DFT results

PBEsol predicts that LaSi in Cmcm has a ΔHf of -0.8 eV/atom. As measured, LaSi (Pnma) has a formation enthalpy of -130 kJ/mol (298 K).

r²SCAN predicts that BaCu2GeSe2S2 in P3121 has a ΔHf of -0.9 eV/atom.

r²SCAN predicts that KIn3C2 in Immm has a ΔHf of -0.1 eV/atom.

r²SCAN predicts that Sm6Ge2OsS14 in P3 has a ΔHf of -1.7 eV/atom.

r²SCAN gives LiCaGaAsS in R-3m a ΔHf of -1.3 eV/atom.

PBEsol predicts that C40 TaGe2 has a ΔHf of -0.3 eV/atom.

r²SCAN gives Sr3GaN3 in P63/m a ΔHf of -0.8 eV/atom.

HSE06 gives RbK2Tl2In2I7 in R-3m a ΔHf of -1.1 eV/atom.

r²SCAN predicts that ScZr4N in C2/c has a ΔHf of -0.7 eV/atom.

r2SCANh predicts that La8Ti7TcSb8O48 in P312 has a ΔHf of -2.8 eV/atom.

HSE06+D3 predicts that Ge7Se12F4 in P-4 has a ΔHf of -0.8 eV/atom.

r2SCAN+rVV10 gives ScGaTeO6 in P42nm a ΔHf of -2.2 eV/atom.

r2SCAN+rVV10 gives Sc23CmTe12S24 in Pmm2 a ΔHf of -1.9 eV/atom.

r2SCAN+rVV10 predicts that KNaAg4V2O8 in P-1 has a ΔHf of -1.6 eV/atom.

r²SCAN predicts that Be4Se3S in Pmn21 has a ΔHf of -1.0 eV/atom.

r²SCAN predicts that Li2Y3CoC3 in P42/mmc has a ΔHf of -0.2 eV/atom.

r²SCAN predicts that Ca2Ru2Al2B in P4/mmm has a ΔHf of -0.5 eV/atom.

r²SCAN gives La2Cu2Pb in Cmmm a ΔHf of -0.4 eV/atom.

r2SCAN+U predicts that GeMo31O47N in P1 has a ΔHf of -1.9 eV/atom.

r2SCAN+rVV10 predicts that AgAlSeS in P1 has a ΔHf of -0.8 eV/atom.

r²SCAN gives Ba3SrPt3Si20 in Pm-3n a ΔHf of -0.4 eV/atom.

r²SCAN gives KYPt2 in P4/mmm a ΔHf of -0.7 eV/atom.

r²SCAN predicts that BaAg2SiSe3S in Cm has a ΔHf of -1.0 eV/atom.

r²SCAN gives LaPd2Ge in Pnma a ΔHf of -0.9 eV/atom.

r²SCAN gives CaSc3SiAs in P4/nmm a ΔHf of -0.9 eV/atom.

r²SCAN predicts that MgCd3Te4 in Pmn21 has a ΔHf of -0.7 eV/atom.

r²SCAN predicts that Ba3Sc2Cu6Ga2O5 in Pmm2 has a ΔHf of -1.8 eV/atom.

r²SCAN predicts that RbBaCaTeO5F in P4/nmm has a ΔHf of -2.5 eV/atom.

r2SCAN+rVV10 gives LiMg6InO8 in I4/mmm a ΔHf of -2.7 eV/atom.

r2SCAN+rVV10 gives GaAl2Sb3 in Imm2 a ΔHf of -0.2 eV/atom.

r²SCAN gives Fe4Co3Si in R-3m a ΔHf of -0.2 eV/atom.

r2SCAN+D4 predicts that BS in P-62c has a ΔHf of -0.5 eV/atom.